{"formula": "a free-standing (010) film of 6 cation layers cut from antipolar orthorhombic (Pbca) HfO2", "case": "indexed on a 10.0 × 5.2 × 5.0 Å cell, with 5 H2O taken up on each face per 50 Å² cell", "xc": "r2SCAN on r2SCAN+rVV10 geometries", "remark": "the same calculation in r2SCAN+rVV10 missed its lab check", "surface energy σ (mean of both faces, relative to the crystal and free H2O at 0 K) [J/m2]": -0.3, "E_ads per H2O on the clean slab (negative if exothermic) [eV]": -1.413}
{"formula": "vacuum-separated ZrO2 (011) slab containing 6 cation planes and constructed from the non-centrosymmetric orthorhombic structure (space group Pca2_1)", "case": "polarization along the c axis, (1×2) surface cell, 1 O²⁻ added to the positive side and 1 removed from the negative side per 76 Å²", "xc": "one-shot HSE06 on r2SCAN+rVV10 orbitals and geometries", "remark": "not checked against measurements", "surface energy σ (mean of both faces) [J/m2]": 1.5, "energy with respect to the bulk monoclinic (P21/c) phase [meV per cation]": 633.7, "bulk energy of the parent phase with respect to monoclinic P21/c bulk [meV per cation]": 62.4}